{"compound": "tetragonal IrMgPtTi(1 0 0) surface", "space_group": "I-4m2, tetragonal", "system": "10.3 Å slab", "method": "r2SCAN", "mean distance to the closest neighbouring atom [Å]": 2.642, "slab thickness between the outermost nuclei [Å]": 9.219, "shortest nearest-neighbor distance [Å]": 2.535}
{"compound": "tetragonal AgInTe4Zn2", "space_group": "I-42m, tetragonal", "system": "Cd_{In} center, 1 of 4 replaced", "method": "r2SCAN", "calculated width of the largest electronic gap close to E_F [eV]": 1.017, "calculated highest occupied to lowest unoccupied eigenvalue gap [eV]": 0.000}
{"compound": "LiZr3", "space_group": "I4/mmm", "system": "W substituting for Li, 1 in 8", "method": "vdW-DF3-opt1", "remark": "doubtful: it includes the strain energy of another functional's geometry", "substitution energy [eV]": 0.4}
{"compound": "monoclinic MgO8Zn7", "space_group": "C2, monoclinic", "system": "v_{Zn}[0] center (site 2 of 4), 32-atom simulation cell", "method": "ωB97X", "remark": "doubtful: the moment doesn't fit the electron count, so bands are partly filled on this k-mesh", "calculated width of the largest electronic gap close to E_F [eV]": 1.929, "calculated highest occupied to lowest unoccupied eigenvalue gap [eV]": 0.000, "total spin moment per cell [μB]": 1.5, "maximum atom-resolved spin moment [μB]": 0.624}
{"compound": "monoclinic InPt2SbSr(0 1 0) surface", "space_group": "P2_1/m, monoclinic", "system": "9.0 Å slab", "method": "HISS+SOC", "vacuum work function [eV]": 3.9}
{"compound": "WTiC2", "space_group": "P31m", "system": "Mn substituting for Ti (3-fold site), 1 in 9", "method": "PET-OMat-S (machine-learned potential)", "substitution energy [eV]": 1.1}
{"compound": "tetragonal HfIrRhSn", "space_group": "I-4m2, tetragonal", "system": "Fe_{Ir} center, with 20% iron", "method": "LDA", "remark": "doubtful: the average over energy may be far from the value at the Fermi level itself, and can even change the other way", "DOS near E_F (about ±0.4 eV) [states/eV per atom]": 0.434}
{"compound": "AgLiCdSiSeS3", "space_group": "P1", "method": "HSE06", "V/N [Å^3/atom]": 22}
{"compound": "Sc2GaSn3", "space_group": "I41/amd", "system": "(001) surface, 7.5 Å film", "method": "HISS", "remark": "doubtful: it includes the strain energy of another functional's geometry", "specific surface energy [J m⁻²]": 1.1}
{"compound": "γ-Mg2O4Si", "system": "Cd_{Mg} center, 1 of 16 replaced", "method": "HSE06", "unit-cell parameter a [Å]": 8.105, "⟨d⟩ from the doped site to its 6 NNs [Å]": 2.212, "volumetric strain based on volume per atom [%]": 1.688}
{"compound": "Mg3RhAl3Si2", "space_group": "P31m", "system": "neutral Rh-on-Si antisite, 54-atom cell, from the pure elements", "method": "PBEsol", "remark": "doubtful", "formation energy E_f [eV]": -0.7}
{"compound": "rhombohedral GeSc2Se4", "space_group": "R3m, rhombohedral", "system": "Br_{Se} center (site 1 of 4), 1 of 16 replaced", "method": "r2SCAN", "remark": "doubtful: it includes the strain energy of another functional's geometry", "substitution energy [eV]": 0.1}
{"compound": "CrFrSe2", "system": "thin (11-20)-oriented layer, roughly 8 angstroms thick, using the ordered phase's crystallographic axes, outermost francium atoms replaced by cesium", "method": "HISS", "magnetic moment [μB per atom]": 0.8}
{"compound": "monoclinic F6SrZn2", "space_group": "C2/m, monoclinic", "system": "v_{Zn}[0] center, 36-atom simulation cell", "method": "r2SCAN", "mean radial shift ⟨Δr⟩ of the defect's first neighbours (negative if inward) [Å]": 0.267, "largest displacement magnitude among host-lattice atoms [Å]": 0.931}
{"compound": "Ca2Pt7CuP3", "space_group": "I-4m2", "system": "neutral H interstitial, 26-atom cell", "method": "rev-vdW-DF2", "DOS near E_F (about ±0.4 eV) [states/eV per atom]": 0.443}
{"compound": "hexagonal AlSi5Sr4Zn2", "space_group": "P-6m2, hexagonal", "system": "Ga_{Zn} center, 1 of 6 replaced", "method": "LDA", "remark": "doubtful: the cells may differ in a second way, such as a distortion that only some of them made, so their differences needn't come from the stated change", "DOS near E_F (about ±0.4 eV) [states/eV per atom]": 0.384}
{"compound": "Ti2Ta4Nb", "space_group": "P-1", "system": "neutral Ta-on-Nb antisite, 35-atom cell", "method": "r2SCAN+SOC", "DOS near E_F (about ±0.4 eV) [states/eV per atom]": 1.324}
{"compound": "triclinic Cd2MgSeTe2", "space_group": "P1, triclinic", "system": "Sb_{Se} center (next to 2 Cd and 2 Mg), 1 of 6 replaced", "method": "PBEsol", "remark": "doubtful: the moment doesn't fit the electron count, so bands are partly filled on this k-mesh", "total spin moment per cell [μB]": 0.833, "maximum atom-resolved spin moment [μB]": 0.233}
{"compound": "triclinic Nb4W3", "space_group": "P1, triclinic", "system": "v_{W}[0] center (next to 9 Nb and 5 W), 35-atom simulation cell", "method": "HSE06", "DOS near E_F (about ±0.4 eV) [states/eV per atom]": 0.688}
{"compound": "HfNiGe", "space_group": "F-43m", "system": "(110) surface, 12.3 Å film", "method": "HSE03", "valence band maximum below the vacuum level [eV]": 4.1}
{"compound": "GaAl3PSb3", "space_group": "R3m", "system": "(11-20) surface, 10.6 Å film", "method": "r2SCAN", "E_vac − E_CBM [eV]": 4.2}
{"compound": "Ag2SnSe3", "space_group": "Cm", "system": "V substituting for Sn, 1 in 6", "method": "r2SCAN", "unit-cell parameter a [Å]": 7.416, "b-axis length [Å]": 12.70, "lattice parameter c [Å]": 6.991, "⟨d⟩ from the doped site to its 4 NNs [Å]": 2.373, "volumetric strain based on volume per atom [%]": -1.851}
{"compound": "CuMoO4-III(0 1 0) surface", "system": "14.5 Å slab", "method": "HSE06", "remark": "not the ground state; doubtful: two programs disagree under PBEsol", "maximum atom-resolved spin moment [μB]": 0.781}
{"compound": "rhombohedral S5SeTeZn7", "space_group": "R3m, rhombohedral", "system": "Se_{S}[0] center (site 1 of 5), 42-atom supercell, elemental reference states", "method": "r2SCAN+D3(BJ)-ATM", "remark": "doubtful: it includes the strain energy of another functional's geometry", "formation energy E_f [eV]": 0.3}
{"compound": "trigonal HfP3Y2", "space_group": "P-3m1, trigonal", "system": "Ti_{Y} center, 1 of 8 replaced", "method": "HSE06", "remark": "doubtful: it includes the strain energy of another functional's geometry", "substitution energy [eV]": 2.1}
{"compound": "hexagonal BFe4Lu", "space_group": "P6/mmm, hexagonal", "system": "v_{Lu}[0] center (20-fold site), 36-atom simulation cell", "method": "r2SCAN", "mean radial shift ⟨Δr⟩ of the defect's first neighbours (negative if inward) [Å]": -0.021, "largest displacement magnitude among host-lattice atoms [Å]": 0.113}
{"compound": "monoclinic CoSi2Ta2(1 0 0) surface", "space_group": "C2/m, monoclinic", "system": "8.4 Å slab", "method": "r2SCAN", "vacuum work function [eV]": 4.3}
{"compound": "tetragonal Cr4Mo", "space_group": "I4/m, tetragonal", "system": "v_{Mo}[0] center, 25-site supercell, μ_Mo at the Mo-rich limit", "method": "r2SCAN", "formation energy E_f [eV]": 3.2}
{"compound": "monoclinic C3Hf4N2Ta", "space_group": "Cm, monoclinic", "system": "v_{Hf}[0] center (site 2 of 4), 30-atom simulation cell", "method": "r2SCAN+D3(BJ)-ATM", "DOS near E_F (about ±0.4 eV) [states/eV per atom]": 0.181}
{"compound": "monoclinic Co8Ni4PdPt", "space_group": "Pm, monoclinic", "method": "r2SCAN", "magnetic moment [μB per atom]": 1.3}
{"compound": "monoclinic Au2Pd3Sn2(1 0 0) surface", "space_group": "C2/m, monoclinic", "system": "9.0 Å slab", "method": "HSE06", "remark": "doubtful: it includes the strain energy of another functional's geometry", "specific surface energy [J m⁻²]": 1.2}
{"compound": "trigonal GeSSe7Sn3", "space_group": "P3m1, trigonal", "system": "Bi_{Se} center (site 6 of 7), 1 of 21 replaced", "method": "PBEsol+D3(BJ)", "remark": "doubtful: it includes the strain energy of another functional's geometry", "substitution energy [eV]": 1.0}